Computed values

## a-InGaZnO (In:Ga:Zn = 1:2:1), O atom (neighbours Zn at 1.96 Å (which has 4 O), In at 2.10 Å (5 O), Ga at 2.14 Å (5 O), In at 2.16 Å (6 O)), defect-free, quenched sample 2
LAK ΔSCF on r²SCAN geometries results
remark: not checked against measurements; a learned potential made the glass
EB(O 1s) − ⟨EB(O 1s, defect-free film)⟩: -0.11 eV

## gaseous MnI(CO)4, name: tetracarbonyliodomanganese
PBE0-D3(BJ)//ωB97X-D3(BJ) results
remark: not checked against measurements
electron affinity (adiabatic): 2.58 eV